Simulation summary

Compound, Space group, Case, Functional, Remark, Result
Ru(10-10) with 1.1 F per nm² on its terrace, -, "etch step *RuO2 + *F → RuO2F(g) (the Ru is an adatom, and takes F from the terrace), 0.92 nm² cell", r2SCAN+rVV10, not checked against measurements; its electronic state is in doubt; r2SCAN+rVV10's magnetism here may be an artefact, forward activation energy 0.74 eV; ETS − E_products(ads) 0.19 eV
"TiO2(001) (anatase, hydroxylated, terminal OH at 4.7 nm⁻²)", -, "surface Ti atom (bonded to 5 O, and to O of the adsorbate; 1.4 Å below the adsorbate-free surface's top heavy atom) beside the adsorbed product of the step O-TiF3* + H2O → O-TiF2(OH)* + HF (earlier: TiF4 binds at O-H and loses F as HF), surface concentration Γ = 0.78 nm⁻²", PBEsol ΔSCF on r2SCAN+rVV10 geometries, "its lab check passed, but had no case like this; the real surface's full reconstruction is left out; the product may have lower forms; less sure for a transition metal in a compound", titanium 2p3/2 core-electron binding energy shift (ΔCEBE) from the same level in the substrate -0.05 eV
rhombohedral LaAlO3, R-3c, "N-on-O substitution, net spin moment: 1 μB for charge +4, 0 μB for charge +3", DD-r2SCAN, it has rearranged away from the named sites; such values missed their lab check, emission linewidth at 0 K for electron capture by the +4 charge state 0.64 eV
α-quartz SiO2, P3221, "Hf on Si's site next to interstitial F, net spin 1 μB at charge 0 and 0 μB at charge -1, in a metastable form at charge -1", r2SCAN + one-dimensional multiphonon theory with HSE06 coupling, "from an extrapolated curve; other routes probably dominate; near or past the s-wave limit, so it only shows fast capture; such values missed their lab check badly, and real capture can be far faster", hole capture cross section by direct multiphonon emission at room temperature for the defect in charge state -1 1.2e-12 cm²
CoSi, P213, "B20 structure, in shear on (001) along [100], other stresses relaxed", DFT-r2SCAN, -, lowest q = 0 optic-mode frequency at shear strain γ = 17.5% (negative for an unstable mode) 4.34 THz
unsupported (110) nanosheet of 8 cation layers taken from the Pbcn polymorph of GeO2 (isostructural with α-PbO2), -, "indexing cell: 4.3 × 5.3 × 4.8 Å, adsorbates: none", r2SCAN+rVV10, not checked against measurements, "surface stress f along the 4.77 Å cell axis (f > 0 for tension) -3.00 N/m; surface stress f⊥ (perpendicular to the 4.77 Å cell edge, positive for tension) -2.55 N/m; shear surface stress abs(f12) (axis 1 along the 4.77 Å lattice vector) 0.00 N/m"
HfZrO4, Pc, "F on O's site next to Y on Zr's site, polar orthorhombic phase, Hf and Zr in alternate (001) planes, charge -1, spin 1/2, on the O site with 1 Hf and 2 Zr at a mean 2.11 Å, about C1 symmetry, nucleus: Y with 7 O at 2.14 to 3.05 Å and 1 F at 2.34 Å, part of the defect, 4.01 Å from the atom with the most spin", PBEsol on HSE06 geometries, hardly checked against measurements for such a metal; this charge is never the stable one; the isotropic part lacks core polarization, ⁸⁹Y isotropic hyperfine coupling constant 0.08 MHz; anisotropic ⁸⁹Y hyperfine parameter b (A∥ = a + 2b) -0.05 MHz
sinoite (Si2N2O), -, "B-N pair (B_{Si}–N_{O}), charge -1, spin 1/2, about C1 symmetry, nucleus: N with 1 B at 1.60 Å and 2 Si at 1.70 to 1.71 Å, 2.43 Å from the atom with the most spin", PBEsol on HSE06 geometries, -, ¹⁴N Fermi contact hyperfine constant 14.0 MHz; nitrogen-14 anisotropic hyperfine parameter (A∥ − a)/2 4.30 MHz; e²Qq/h (¹⁴N) -1.88 MHz; Voronoi spin population of the atom 0.084 electrons
WSi2, I4/mmm, 0.2 at% Si above stoichiometry, RPBE + dilute-defect thermodynamics, the same calculation in r2SCAN missed its lab check on diffusion in compounds; may not be converged with the cell's size, "Q_eff for basal-plane diffusion via Si vacancies at 300 °C, E_f + Em 3.20 eV; Q_eff for basal-plane diffusion via W vacancies at 300 °C, E_f + Em 5.68 eV; effective activation energy for diffusion in the basal plane via the W antisite-vacancy pair at 300 °C (formation + migration) 9.36 eV; Ea,eff(Si_i, basal, 300 °C), formation + migration 5.17 eV"
HfO2, Pca21, "N on O's site next to N on O's site, charge +3, spin 1/2, on the O site with 3 Hf at a mean 2.10 Å and the O site with 4 Hf at a mean 2.18 Å, about C1 symmetry, nucleus: N with 1 N at 1.17 Å and 3 Hf at 2.24 to 2.70 Å, part of the defect and with the most spin", r2SCAN on HSE06 geometries, the electron may be partly the host's own, e²Qq/h (¹⁴N) 3.43 MHz; Voronoi spin population of the atom 0.455 electrons
rutile SnO2, P42/mnm, "Ga-Sb pair (Ga_{Sn}–Sb_{Sn}), charge +1, spin 1/2, about Cs symmetry, nucleus: Sn with 6 O at 2.00 to 2.18 Å, 2.18 Å from the atom with the most spin", DD-PBE0 on HSE06 geometries, -, Voronoi spin population of the atom -0.006 electrons
reaction Ti(CH3)Cl3* → Ti(CH2)Cl3* + H* on Al-terminated Al3Ti(110) precovered with 5.7 C2H5 per nm², -, cell cross-section 1.4 nm^2, harmonic transition-state theory on rev-vdW-DF2, "this method missed its lab check on clean surfaces' barriers; an adsorbed state may be short-lived; the layer rearranges into a higher form than its reference, and a lower one may exist; a lower path may have been missed; may be too fast, as any rise to the separated fragments isn't counted", log10 of the forward rate coefficient in s⁻¹ at 200 °C -8.2; log10 of the forward rate coefficient in s⁻¹ at 300 °C -4.6; log10 of the forward rate coefficient in s⁻¹ at 400 °C -2.2
product complex in the NiCl + GeH3Cl abstraction channel of the gas-phase NiCl2 + GeH3 reaction, -, multiplicity = 2, PBE0-D3(BJ)//ωB97X-D3(BJ), not checked against measurements, enthalpy change from the free reactants at 298 K -156.9 kJ/mol
gaseous Ga(NHMe), -, name: (methylamido)gallium, binary-encounter-Bethe (BEB) theory on G0W0 levels//ωB97X-D3(BJ), not checked against measurements, electron energy E_max at peak ionization cross section 72 eV
amorphous InGaO_x (In/Ga = 1/5), -, "O atom (bonded to 1 In and 3 Ga; 3.08 Å from the defect) at interstitial H (charge +1; as a hydroxyl; nearest metals Ga at 2.5 Å, In at 2.6 Å, Ga at 2.6 Å, Ga at 2.7 Å and In at 2.8 Å)", HSE06 on r2SCAN geometries, such values missed their lab check; a learned potential made the glass, NQCC C_Q for ¹⁷O 3.10 MHz
bare NiAl(110), -, "ordered monolayer of the phosphonic acid C10H6F17O3P (R-PO(OH)2 → RPO3* + H2, R = 1H,1H,2H,2H-perfluorodecyl), 2.89 molecules per nm², 1 per cell", rev-vdW-DF2, this kind of calculation missed its lab check; such changes were mostly too negative, change in work function after coating (Δφ) 0.11 eV